When RbCdFe$_{2}$Br$_{8}$ in C2/m, #12 is calculated with r²SCAN+U+rVV10, the rubidium 4p occupation number per atom is 6.0, the barycentre of the filled part of the Rb 4p band referenced to the Fermi energy is -10.24 eV, the cadmium 4d occupation number per atom is 10, the barycentre of the filled part of the Cd 4d band referenced to the Fermi energy is -8.22 eV, the iron 3d occupation number per atom is 6.1 and the barycentre of the filled part of the Fe 3d band referenced to the Fermi energy is -5.28 eV.

We ran DFT-r2SCAN on CaAu$_{2}$Zn$_{5}$ in Immm, #71 and found that its free-carrier plasma energy without interband screening is 6.14 eV, its minimum Drude plasma frequency over polarization directions is 5.48 eV, its energy of the lowest plasmon mode is 11.04 eV, its localized surface plasmon resonance quality factor −ε$_{1}$/ε$_{2}$ at 633 nm is 0.92, its solar absorptance at zero transmittance is 24 % and its luminous transmittance of a 10 nm thick film is 22 %.

We ran r²SCAN+U on UV$_{3}$O$_{10}$ in P-1, #2 and found that its oxygen 2p occupation number per atom is 4.6 and its DOS-weighted average of E − E$_{VBM}$ over occupied O 2p states is -3.74 eV.

We ran DFT-r2SCAN on Y$_{6}$As$_{3}$P$_{2}$Te in C2/m, #12 and found that its ε″ (interband, 3 eV) is 9.4 and its ε″ (interband, 5 eV) is 9.5.

We ran DFT-HSE06 on Cs2UCl5F in Cm and found that its calculated direct gap E$_{g}$^dir is 3.44 eV.

We ran DFT-r2SCAN on GaTi$_{2}$V$_{2}$Se$_{8}$ in Imm2, #44 and found that its atomic volume is 21.8 A^3/atom.

When BaYON in Pca2$_{1}$, #29 is calculated with DFT-r2SCAN, the conduction-band effective mass is 0.44 m0.

When Cs$_{4}$HCl$_{2}$F in P2/m, #10 is calculated with DFT-HSE06, the calculated direct gap E$_{g}$^dir is 4.53 eV and the bandgap calculated with spin–orbit coupling (SOC) is 4.45 eV.

When elemental barium (Ba) in Fm-3m, #225 is calculated with DFT-r2SCAN, the barium 5p occupation number per atom is 6.0 and the barycentre of the filled part of the Ba 5p band referenced to the Fermi energy is -14.81 eV.

We ran DFT-r2SCAN on NiAs-type CuSn and found that its (ρλ)_max (worst transport axis) is 11.3 ×10⁻¹⁶ Ω m².

When NbZnGa in Amm2, #38 is calculated with DFT-r2SCAN, the ε″ (interband, 3 eV) is 17 and the ε″ (interband, 5 eV) is 15.

When La$_{2}$Pt$_{4}$AgSn$_{3}$ in P-4m2, #115 is calculated with DFT-r2SCAN, the atomic volume is 22.4 A^3/atom.

When Hf$_{3}$Mo$_{3}$As$_{2}$P in P-62m, #189 is calculated with DFT-r2SCAN, the principal EFG component V$_{zz}$ at the P site is -1.07 ×10²¹ V/m² and the EFG asymmetry (P) is 0.00.

When La$_{13}$Au$_{2}$ in P-1, #2 is calculated with DFT-r2SCAN, the magnetization M is 0.00 μB/atom.

We ran DFT-r2SCAN on Li$_{4}$BeCl$_{6}$ in Cc, #9 and found that its hole effective mass along the a axis is 1.4 m0, its m*$_{h}$,b is 3.5 m0 and its effective mass of holes along c* is 24 m0.

When Na2DyHoTe4 in P2/m is calculated with r²SCAN+rVV10 (remark: 4f levels left out), the energy above the ground-state hull is 0.0 meV per atom, the crystal density is 5.95 g/cm^3 and the formation energy E$_{f}$ calculated with spin–orbit coupling (SOC) is -1.550 eV atom⁻¹.

We ran DFT-HSE06 on MgCdS2 in Cm and found that its calculated direct gap E$_{g}$^dir is 3.12 eV and its bandgap calculated with spin–orbit coupling (SOC) is 3.12 eV.

We ran DFT-HSE06 on C6H6NO8PrS in P-1, No. 2 (remark: 4f levels left out) and found that its calculated band gap E$_{g}$ is 4.13 eV.

When W$_{2}$MoTe$_{4}$Se$_{2}$ in P3m1, #156 is calculated with r²SCAN+rVV10 shifted to the HSE06 gap, the calculated onset energy in excess of the band gap E$_{g}$ is 0.72 eV, the photon energy at which the direct absorption coefficient reaches 10 μm⁻¹ is 1.73 eV, the 589 nm absorption coefficient due to k-conserving transitions is 27 per μm and the ideal solar cell efficiency for a 0.5 μm thick absorber with direct absorption only is 12.8 %.

When Se2O5 in P21/c is calculated with DFT-HSE06, the calculated band gap E$_{g}$ is 4.68 eV.

When ScZr3O in Pm-3m is calculated with DFT-r2SCAN, the reflectance at 450 nm is 55 %, the reflectance at 550 nm is 66 %, the reflectance at 633 nm is 59 % and the reflectance at 650 nm is 58 %.

When BaNiAs$_{2}$ in Fmm2, #42 is calculated with DFT-r2SCAN, the average partial charge on barium by Bader partitioning is 1.29 e, the average partial charge on nickel by Bader partitioning is 0.05 e and the average partial charge on arsenic by Bader partitioning is -0.67 e.

We ran DFT-r2SCAN on La$_{2}$CoAg in P2$_{1}$/m, #11 and found that its 44 component of the elastic stiffness tensor in Voigt notation is 18.4 GPa, its 55 component of the elastic stiffness tensor in Voigt notation is 14.0 GPa, its 66 component of the elastic stiffness tensor in Voigt notation is 24.3 GPa, its 15 component of the elastic stiffness tensor in Voigt notation is -6.5 GPa, its 25 component of the elastic stiffness tensor in Voigt notation is 0.6 GPa and its 35 component of the elastic stiffness tensor in Voigt notation is 2.9 GPa.

We ran r²SCAN+U on Li$_{4}$Cr$_{2}$(HPO$_{4}$)$_{3}$(PO$_{4}$) in P1, #1 and found that its magnetization M is 0.24 μB/atom.

We ran DFT-r2SCAN on La$_{8}$ScIn$_{2}$ in Immm, #71 and found that its lanthanum 5d occupation number per atom is 2.3, its barycentre of the filled part of the La 5d band referenced to the Fermi energy is -1.06 eV, its lanthanum 4f occupation number per atom is 0.1, its barycentre of the filled part of the La 4f band referenced to the Fermi energy is -0.70 eV, its scandium 3d occupation number per atom is 1.5 and its barycentre of the filled part of the Sc 3d band referenced to the Fermi energy is -0.65 eV.

We ran DFT-r2SCAN on CaZnP2O7 in P21/c and found that its first-neighbor distance r(P–O) is 1.51 Å, its first-neighbor distance r(Zn–O) is 1.98 Å and its first-neighbor distance r(Ca–O) is 2.37 Å.

We ran r²SCAN+rVV10 on TlSrBr$_{2}$Cl in Cmcm, #63 and found that its calculated band gap E$_{g}$ is 4.06 eV.

When Ta$_{2}$FeNiSn$_{2}$ in I-42d, #122 is calculated with DFT-r2SCAN, the first-neighbor distance r(Ta–Fe) is 2.54 Å and the first-neighbor distance r(Ni–Sn) is 2.56 Å.

We ran DFT-r2SCAN on BaPd$_{3}$Ag$_{9}$ in C2/m, #12 and found that its density of states at the Fermi energy is 0.29 per eV per atom.

We ran DFT-r2SCAN on Y$_{2}$Ru$_{4}$Ge$_{3}$P in P4mm, #99 and found that its Re(ε) at 633 nm is 6.1 and its imaginary part of the dielectric constant at a wavelength of 633 nm is 14.

We ran DFT-r2SCAN on BaAlRuO$_{6}$ in P312, #149 and found that its conduction-band effective mass is 5.90 m0.

We ran DFT-r2SCAN on Ca$_{3}$LaIn$_{4}$ in R-3m, #166 and found that its Bader volume averaged over Ca sites is 15.7 Å3, its Bader volume averaged over La sites is 26.3 Å3 and its Bader volume averaged over In sites is 39.9 Å3.